Computed values

monoclinic HfTi2PdNi3As4 [Pm] | vdW-DF | density of electronic states g(E) within roughly 0.4 eV on either side of the Fermi level: 0.402 states/eV per atom
trigonal In4NP2Sb [P3m1], P3m1 order with 20% unlike pairs | DFT-PBEsol | density of electronic states g(E) within roughly 0.4 eV on either side of the Fermi level: 0.149 states/eV per atom | E − E(P3m1 order, 40% unlike pairs): -0.656 meV per atom
μ-Nb7Ni6 | DFT-PBEsol | density of electronic states g(E) within roughly 0.4 eV on either side of the Fermi level: 1.012 states/eV per atom
VSn2PtSe8 [P3m1], +1.6% uniaxial strain along [0001] | r2SCAN+rVV10 | density of electronic states g(E) within roughly 0.4 eV on either side of the Fermi level: 0.258 states/eV per atom | spin polarisation in the vicinity of the Fermi level: 66.07 % | largest local spin magnetic moment μ_spin: 1.639 μB
Mn2Fe2PtNi3 [C2/m] | HSEsol | density of electronic states g(E) within roughly 0.4 eV on either side of the Fermi level: 0.360 states/eV per atom | largest local spin magnetic moment μ_spin: 4.017 μB
tetragonal Mo3Co4Ni5 [P4/mmm], -2.25% uniaxial strain along [110] | DFT-r2SCAN | density of electronic states g(E) within roughly 0.4 eV on either side of the Fermi level: 1.236 states/eV per atom | strain energy: 5.673 meV per atom | applied uniaxial stress (σ > 0 for tension): -7.486 GPa
orthorhombic TaV3Ir2Co4 [Pmc21] | BEEF-vdW | density of electronic states g(E) within roughly 0.4 eV on either side of the Fermi level: 0.979 states/eV per atom
CaSn2Zn3O6 [P4mm] | rev-vdW-DF2 | density of electronic states g(E) within roughly 0.4 eV on either side of the Fermi level: 0.045 states/eV per atom
Cu2HgGeS4 [Ama2] | WC | density of electronic states g(E) within roughly 0.4 eV on either side of the Fermi level: 0.352 states/eV per atom
tetragonal LaAg2AlPb [P4/mmm] | DFT-r2SCAN | density of electronic states g(E) within roughly 0.4 eV on either side of the Fermi level: 0.430 states/eV per atom
orthorhombic CuAu3Ag2In4Sn2 [Amm2] | DFT-r2SCAN (remark: doubtful: the k-mesh, or the interpolation on it, may be too coarse) | density of electronic states g(E) within roughly 0.4 eV on either side of the Fermi level: 0.389 states/eV per atom | energy relative to the Fmm2 ordering: 4.010 meV per atom
Hf2SnV2Se10 [P-3m1] | DFT-r2SCAN | density of electronic states g(E) within roughly 0.4 eV on either side of the Fermi level: 0.338 states/eV per atom | spin polarisation in the vicinity of the Fermi level: 72.72 % | largest local spin magnetic moment μ_spin: 1.504 μB
tetragonal FeSi5 [I4/mcm] | DFT-PBEsol | density of electronic states g(E) within roughly 0.4 eV on either side of the Fermi level: 0.495 states/eV per atom
trigonal TaNbW2Co8 [P3m1], -4.5% uniaxial strain along [1-100] | DFT (LDA) | density of electronic states g(E) within roughly 0.4 eV on either side of the Fermi level: 1.450 states/eV per atom
tetragonal ZrNbW4Cr2N4 [I4mm] | DFT-PBEsol | density of electronic states g(E) within roughly 0.4 eV on either side of the Fermi level: 0.351 states/eV per atom
monoclinic NiSi2P3 [Cm] | SCAN | density of electronic states g(E) within roughly 0.4 eV on either side of the Fermi level: 0.286 states/eV per atom